Cs4CrTe4 (cesium chromium telluride) [No. 121], (110) slab, 21.2 Å film | HSE06 (remark: doubtful: the step to a band edge, which was taken from another method's bands, may not hold here) | theoretical bandgap: 1.15 eV